{"formula": "O9 P3 Te1", "sg": "Cc", "xc": "r2SCAN", "electrons per atom (filled shells, P 3p)": 1.0, "band centre from the valence band top (filled shells, P 3p) [eV]": -7.31, "electrons per atom (filled shells, Te 5s)": 1.8, "band centre from the valence band top (filled shells, Te 5s) [eV]": -10.00, "electrons per atom (filled shells, Te 5p)": 2.1, "band centre from the valence band top (filled shells, Te 5p) [eV]": -4.66}
{"formula": "Mg1 Mo1 O6 Ta1", "sg": "P42nm", "xc": "r2SCAN + spin-orbit coupling", "spin magnetisation [T]": 0.12}
{"formula": "Se2 Si1", "sg": "P21/c", "xc": "r2SCAN+rVV10", "theoretical band gap [eV]": 2.54, "experimental value": "Se2 Si1 (phase not stated): band gap = 2.4 eV"}
{"formula": "Al1 Cl1 H4 Na2 O4", "sg": "P4/nmm", "xc": "r2SCAN", "bulk modulus [GPa]": 35}